DFT results

When the initial uptake of RuO4 after the inhibitor butylamine (100 Pa; a full layer wherever it stays) on bare TiN(100) versus amorphous SiO2 with 4.1 OH per nm² (precursor at 10 Pa) is calculated with transition-state theory on rev-vdW-DF2//r2SCAN+rVV10 (no better than guessing on published processes) (remark: this method missed its lab check on sticking probabilities; first steps on ideal surfaces, not a film's selectivity; one patch of a glass that a learned potential made; the limits are for a further step that takes 1 s or no time; the slab has a lower form; this approach missed its lab check on selectivity; uptake on TiN(100) is rough), the lower bound of log10 of the TiN(100)-to-SiO2 uptake-rate ratio at 150 °C is 12.2, the lower bound of log10 of the TiN(100)-to-SiO2 uptake-rate ratio at 250 °C is 10.7, the lower bound of log10 of the TiN(100)-to-SiO2 uptake-rate ratio at 350 °C is 9.6, the upper limit of log10 of the uptake rate on TiN(100) over that on SiO2 at 150 °C is 24.7, the upper limit of log10 of the uptake rate on TiN(100) over that on SiO2 at 250 °C is 23.1 and the upper limit of log10 of the uptake rate on TiN(100) over that on SiO2 at 350 °C is 21.9.